First-principles data

MgHf2In in P4/mmm
functional: r2SCAN+SOC
remark: doubtful: it includes the strain energy of another functional's geometry
formation energy: -0.1 eV/atom

SrLu2H8 in P4/mmm
functional: PET-OMAD-S (machine-learned potential)
formation energy: -0.3 eV/atom

Ti2Rh in C2/m
functional: r²SCAN
formation energy: -0.5 eV/atom

VSi2 in I4/mmm
functional: MACE-MPA-0 (machine-learned potential)
formation energy: -0.4 eV/atom
experimental value: VSi2 (hexagonal, P6222): formation enthalpy -122.2 kJ/mol (298 K)

Y2SnGe in C2/m, 4/4 superlattice
functional: HSE
formation energy: -0.9 eV/atom

CaCoSn in P4/nmm
functional: DFT-LDA
remark: doubtful: it includes the strain energy of another functional's geometry
formation energy: -0.4 eV/atom

Zr3Cd in Pm-3n
functional: PET-OMAD-S (machine-learned potential)
formation energy: -0.1 eV/atom

L11 PtAg in R-3m
functional: MACE-MPA-0 (machine-learned potential)
formation energy: 0.0 eV/atom

ruthenium(IV) oxide in Pa-3
functional: revTPSS
remark: doubtful: it includes the strain energy of another functional's geometry
formation energy: -0.9 eV/atom
experimental value: RuO2 (P42/mnm): formation enthalpy -72 kcal/mol (298 K)

Mg2Cd2CoCu3 in P4/mmm, 2/2 superlattice
functional: GGA-PBEsol
formation energy: 0.1 eV/atom

RuInSn in P4/nbm, 2/2 superlattice
functional: r²SCAN
formation energy: -0.1 eV/atom

TiMoSe2Te2 in P3m1
functional: DFT-LDA
remark: doubtful: it includes the strain energy of another functional's geometry
formation energy: -0.6 eV/atom

Zr2Mn2Zn6CuHg in R3m, 1/1 superlattice
functional: HSE
remark: doubtful: it includes the strain energy of another functional's geometry
formation energy: 0.0 eV/atom

Pd4Ag2AlGa in Pmmm, 1 + 1 superlattice
functional: SG4
remark: doubtful: it includes the strain energy of another functional's geometry
formation energy: -0.5 eV/atom

3R-WS2 in R3m
functional: RPA@r2SCAN
formation energy: -1.0 eV/atom
experimental value: WS2 (hexagonal, P63/mmc): formation enthalpy -259.4 kJ/mol (298 K)

In2BPBi2 in I-4m2
functional: GGA-PBEsol
formation energy: 0.3 eV/atom